ScAl (Pm-3m), Ge migration by the vacancy mechanism, starting from Ge on Sc's site and a vacancy of Sc, whose lowest pair has Ge moved to Al's site, rich limits set by the pure elements or spontaneous vacancies, ignoring other compounds | PBEsol on r2SCAN geometries (remark: the same calculation in r2SCAN missed its lab check; an upper bound; diffusion in real samples may be far faster) | Q with thermal equilibrium vacancies (Sc-rich limit) 2.02 eV | Q with thermal equilibrium vacancies (Al-rich limit) 1.09 eV
Mo₂C (Pbcn, No. 60), Sc diffusion by exchange with a vacancy, on Mo's site, paired with a vacancy of Mo, axes a < c < b, rich limits set by the pure elements or spontaneous vacancies, ignoring other compounds | optB86b-vdW on r2SCAN geometries (remark: the same calculation in r2SCAN missed its lab check; diffusion in real samples may be far faster) | Q with thermal equilibrium vacancies (Mo-rich limit) 5.36 eV | Q with thermal equilibrium vacancies (C-rich limit) 5.08 eV
HfB₂ (P6/mmm, No. 191), Zn diffusion by exchange with a vacancy, on Hf's site, paired with a vacancy of Hf, rich limits set by the pure elements or spontaneous vacancies, ignoring other compounds | optB86b-vdW on r2SCAN geometries (remark: the same calculation in r2SCAN missed its lab check; may not be converged with the cell's size; an upper bound; diffusion in real samples may be far faster) | Q with thermal equilibrium vacancies (Hf-rich limit) 9.78 eV | Q with thermal equilibrium vacancies (B-rich limit) 6.65 eV
VN (P6̄m2, No. 187), Na diffusion by exchange with a vacancy, on V's site, paired with a vacancy of V, rich limits set by the pure elements or spontaneous vacancies, ignoring other compounds | optB86b-vdW on r2SCAN geometries (remark: the same calculation in r2SCAN missed its lab check; a structure wasn't relaxed in its final electronic state; diffusion in real samples may be far faster) | Q with thermal equilibrium vacancies (V-rich limit) 6.75 eV | Q with thermal equilibrium vacancies (N-rich limit) 4.01 eV
Ag (Fm3̄m, No. 225), Os diffusion by exchange with a vacancy, on Ag's site, paired with a vacancy of Ag | optB86b-vdW on r2SCAN geometries (remark: the same calculation in r2SCAN missed its lab check on differences between solutes) | activation energy for diffusion including vacancy formation, thermal equilibrium vacancies 2.49 eV | activation energy of diffusion at a fixed vacancy concentration 1.55 eV
ZrB₂ (P6/mmm, No. 191), vanadium diffusion by exchange with a vacancy, on Zr's site, paired with a vacancy of Zr, rich limits set by the pure elements or spontaneous vacancies, ignoring other compounds | RPBE on r2SCAN geometries (remark: the same calculation in r2SCAN missed its lab check; may not be converged with the cell's size; diffusion in real samples may be far faster) | Q with thermal equilibrium vacancies (Zr-rich limit) 10.09 eV | Q with thermal equilibrium vacancies (B-rich limit) 7.10 eV
Mo (Im-3m), Bi migration by the vacancy mechanism, on Mo's site, paired with a vacancy of Mo | DFT-r2SCAN (remark: this method missed its lab check on differences between solutes) | activation energy for diffusion including vacancy formation, thermal equilibrium vacancies 4.03 eV | activation energy of diffusion at a fixed vacancy concentration 0.92 eV
TiN (Fm3̄m, No. 225), Cd diffusion by exchange with a vacancy, on N's site, paired with a vacancy of N, rich limits set by the pure elements or spontaneous vacancies, ignoring other compounds | RPBE on r2SCAN geometries (remark: the same calculation in r2SCAN missed its lab check; diffusion in real samples may be far faster) | Q with thermal equilibrium vacancies (Ti-rich limit) 2.89 eV | Q with thermal equilibrium vacancies (N-rich limit) 4.66 eV